| crystal | space group | theory | remark | result |
|---|---|---|---|---|
| CsPbPuCl6 | C2 | r²SCAN+U | - | V/N 39.6 Å³/atom |
| Tl$_3$SrCd$_2$F$_9$ | P-3m1, trigonal | r²SCAN | - | V/N 18.5 Å³/atom |
| LiPmS$_2$ | R-3m, rhombohedral | HSE | 4f levels left out | calculated bandgap energy 2.65 eV |
| Ca$_5$VN$_5$ | Pbcm, orthorhombic | HSE | - | calculated E$_g$ (direct) 2.83 eV; calculated E$_g$ (with SOC) 2.79 eV |
| Na6Be2O5 | P42/mnm | r²SCAN | - | average QTAIM charge of Na 0.85 e; average QTAIM charge of Be 1.73 e; average QTAIM charge of O -1.71 e |
| Na$_2$MgPdH$_6$ | P4/mmm, tetragonal | r²SCAN | - | absolute value of the nuclear quadrupole coupling constant of magnesium 7.97 MHz; position of the highest-frequency peak in the magnesium NQR spectrum 2.39 MHz |
| Pd$_2$BiAs | R-3m, rhombohedral | r²SCAN | - | width of the hyperbolic region 0.00 eV; absorptive part ε$_2$ of the interband dielectric function averaged from 800 to 2500 nm 35 |
| C$_{11}$H$_{11}$ClN$_2$O$_3$ | P-1, triclinic | r²SCAN+rVV10 | - | energy above the hull (EAH) 345 meV atom⁻¹; cohesive energy E$_c$ 4.82 eV/atom; ρ$_{calc}$ 1.60 g/cm^3 |